orthorhombic Cs4Br2IClF4 (Amm2, orthorhombic) by GGA-PBEsol -> B_0 18 GPa
Pb5SnTe6 (P-3m1) by GFN1-xTB (tight binding) (remark: without LO-TO splitting) -> top zone-centre optical mode 191 cm⁻¹
monoclinic Hf2S3Se (C2/m, monoclinic) by r²SCAN+D3(BJ) -> computed energy band gap 1.05 eV
YCu4Si2 (I4/mmm) by PET-OMat-S (machine-learned potential) -> C44 35.95 GPa, ν_H 0.349, longitudinal wave velocity of the polycrystalline aggregate 4.977 km/s, polycrystalline shear wave velocity 2.396 km/s, Debye temperature derived from elastic moduli 331.2 K
tetragonal TiFe3Al2 (P4/mmm, tetragonal) by GGA-PBEsol -> total magnetic moment per atom 0.22 μB per atom
monoclinic Sc2NO (C2/m, monoclinic) by WC -> electronic DOS in a window of about ±0.4 eV centered on the Fermi energy 0.278 states/eV per atom
tetragonal MoTiAl2 (P4/mmm, tetragonal) by SevenNet-l3i5 (machine-learned potential) (remark: doubtful: the cell is unstable against strain in DFT) -> B_0 140 GPa
tetragonal AgLaCu (P4/nmm, tetragonal) by GGA-PBEsol (remark: doubtful) -> ρλ figure of merit for c-axis transport 16.75 10⁻¹⁶ Ω m²
orthorhombic ScZr3 (Pmm2, orthorhombic) by HSE -> computed energy band gap 0.00 eV
Mg2Cd3S5 (Imm2), -1% biaxial strain in the (100) plane by DFT-LDA -> energy relative to the unstrained structure 1.263 meV atom⁻¹, average in-plane stress (σ_xx + σ_yy)/2 (tensile > 0) -0.870 GPa
monoclinic TaW2Mo (Pm, monoclinic) by HSE -> V/N 16.1 Å³/atom
perovskite KZnF3 (Pm-3m) by TASK -> computed lowest direct bandgap 8.630 eV
hexagonal Ca3GaAsO3 (P6_3/mmc, hexagonal) by DFT-LDA -> computed lowest direct bandgap 0.734 eV
fluorite CdF2 by AFQMC -> cohesive energy 3.432 eV per atom; vs observed: cohesive energy 229.8 kcal/mol
tetragonal Rb2K2Na4SeS3 (I4mm, tetragonal) by SevenNet-0 (machine-learned potential) -> polycrystalline shear wave velocity 2.038 km/s, Debye temperature derived from elastic moduli 221.0 K
tetragonal TiCu5Sb (P4/mmm, tetragonal) by SG4 -> electronic DOS in a window of about ±0.2 eV centered on the Fermi energy 0.725 states/eV per atom
Ta2VMnCo2 (C2/m) by optPBE-vdW -> enthalpy of formation -0.26 eV per atom
tetragonal MgTe (P4_2/mnm, tetragonal), at a pressure of 2 GPa by GGA-PBEsol -> relative volume change -5.924 %
monoclinic V2WO8 (Cm, monoclinic) by MACE-MPA-0 (machine-learned potential) -> V/N 13.5 Å³/atom
cubic Mg2FeH6 (Fm-3m, cubic), at a pressure of 20 GPa by GGA-PBEsol -> computed lowest direct bandgap 1.901 eV
orthorhombic SrNi2Si2N (Fmmm, orthorhombic) by HSE -> V/N 14.3 Å³/atom
cubic KSrIrH6 (F-43m, cubic) by HSE12 -> computed energy band gap 5.01 eV
tetragonal Pt2NiGa (P4/mmm, tetragonal) by HSE12s (remark: doubtful: the run may have ended in a false, metastable or unconverged electronic or spin state) -> electronic DOS in a window of about ±0.2 eV centered on the Fermi energy 0.225 states/eV per atom, spin polarisation in the vicinity of the Fermi level -28.37 %, maximum local spin moment 1.555 Bohr magnetons
rhombohedral AuLiF6 (R-3, rhombohedral) by r²SCAN (remark: doubtful: two programs disagree under PBEsol) -> nearest-neighbor distance averaged over all atoms 1.924 Å
tetragonal Mg3InN3 (P4/mmm, tetragonal) by PBEsol+SOC -> electronic DOS in a window of about ±0.2 eV centered on the Fermi energy 0.397 states/eV per atom
rhombohedral GeSi7C2 (R3m, rhombohedral), -3% biaxial strain in (0001), no Poisson relaxation by GGA-PBEsol (remark: without LO-TO splitting) -> top zone-centre optical mode 773 cm⁻¹
orthorhombic ScPdCu (Cmcm, orthorhombic) by GGA-PBEsol -> electronic DOS in a window of about ±0.2 eV centered on the Fermi energy 0.717 states/eV per atom, modulus of rigidity (Hill average) 40.99 GPa, modulus of elasticity (Hill average) 111.1 GPa, isotropically averaged Drude plasma energy 4.522 eV, direction-averaged ρλ 11.73 10⁻¹⁶ Ω m², ν_H 0.355
monoclinic Zn3BiI3 (Pm, monoclinic), in the unit cell of Zn3SbI3 by DFT-LDA -> computed lowest direct bandgap 0.181 eV
monoclinic Sn3Ge5 (Cm, monoclinic), +2% isotropic strain within the (001) plane by r²SCAN -> lattice parameter a 16.12 Å, cell parameter along the b axis 4.327 Å, unit-cell parameter c 7.318 Å, theoretical density 5.329 g/cm³, nearest-neighbor distance averaged over all atoms 2.556 Å, shortest Ge–X distance (X in the first shell) 2.500 Å
tetragonal Na3AuI2 (I4/mmm, tetragonal) by GGA-PBEsol -> directional harmonic mean hole mass ⟨1/m_h*⟩⁻¹ 1.258 m₀, modulus of rigidity (Hill average) 8.79 GPa, modulus of elasticity (Hill average) 22.66 GPa, C11 29.62 GPa, C12 18.09 GPa
HgZn3Se3Te (P3m1) by Stillinger-Weber (force field) (remark: without LO-TO splitting) -> top zone-centre optical mode 326 cm⁻¹
orthorhombic VNb2TaC4 (Pmm2, orthorhombic) by HSE -> computed energy band gap 0.00 eV